Simulation summary

CsSc2ZrTe2 (P4/mmm)
functional: DFT-PBEsol
E_f: -0.85 eV per atom